When the band of the Si-C stretch of CH3 bonded to Si (one mode per cell) at the reacting site after the step SiH3CH3(g) → SiH2CH3* + H* (at the two atoms of one dimer (bare Si and bare Ge)) on bare Si(001) slab with the (2×1) reconstruction (2.4 nm² supercell) is calculated with r2SCAN+rVV10 (remark: the product may have lower forms), the mean internuclear distance r of the bonds taking part in the stretch is 1.868 Å and the bond-parallel Cartesian force constant k∥ between the two bonded atoms is 14.5 eV/Å².
We ran DFT (PBEsol) on the band of the Si-O stretch of O bonded to Mo and Si (mixed with the Si-O stretch of OH bonded to Si; Mo-O stretch of O bonded to Mo and Si; one mode per cell) at the reacting site after the step O-MoCl4* + N2H4 → O-MoCl3(NHNH2)* + HCl (earlier: MoCl5 binds at O-H and loses Cl as HCl) on (101) surface of α-cristobalite SiO2 with 4.9 Q³ silanols/nm² (1.6 nm² supercell) (remark: the product may have lower forms) and found that its mean internuclear distance r of the bonds taking part in the stretch is 1.636 Å.
When the band of the Ge-H stretch of GeH bonded to three Ge (5 modes per cell) at the reacting site before the step Ge-H* + MoO2Cl2 → Ge-MoO2Cl* + HCl on Ge(111):H with one H on every atop site (1.2 nm² supercell) is calculated with rev-vdW-DF2, the mean internuclear distance r of the bonds taking part in the stretch is 1.560 Å.
When the band of the antisymmetric C-H stretch of CH3 bonded to three Mo (the lower in wavenumber of 2 such; one mode per cell) at the reacting site after the step NMe2* → NMe* + CH3* (earlier: NMe2 is adsorbed alone) on Mo(110) with no preadsorbed species (1.1 nm² supercell) is calculated with rev-vdW-DF2 (remark: the product may have lower forms), the mean internuclear distance r of the bonds taking part in the stretch is 1.131 Å.